DFT results

zinc-blende SnSb by vdW-DF-cx (remark: doubtful) -> structural energy difference relative to the P6/mmm form 243.4 meV per atom
tetragonal WS₃ (P4/ncc, tetragonal) by PET-OMat-S (machine-learned potential) (remark: doubtful: it relaxed to a cell whose proportions differ from the given one's by over 8%) -> structural energy difference relative to the P6/mmm form -205.5 meV per atom
Ti (I4/mmm) by GFN1-xTB (tight binding) -> structural energy difference relative to the P6/mmm form -31.41 meV per atom
WO3 (Pm-3m) by PBE (remark: doubtful: it includes the strain energy of another functional's geometry) -> structural energy difference relative to the P6/mmm form -2.13 meV per atom
Nb (Fm-3m) by r2SCAN (remark: doubtful: it includes the strain energy of another functional's geometry) -> structural energy difference relative to the P6/mmm form 140.6 meV per atom
hexagonal CaAl₂ (P6/mmm, hexagonal), initially P-3m1 by PBEsol (remark: doubtful: it includes the strain energy of another functional's geometry) -> structural energy difference relative to the P6/mmm form -2.43 meV per atom
face-centered cubic Hg by PBEsol (remark: doubtful: it includes the strain energy of another functional's geometry) -> structural energy difference relative to the P6/mmm form 58.76 meV per atom
tetragonal Mg₂Bi (I4/mmm, tetragonal) by PBE+D3(BJ)+SOC (remark: doubtful: it includes the strain energy of another functional's geometry) -> structural energy difference relative to the P6/mmm form -98.85 meV per atom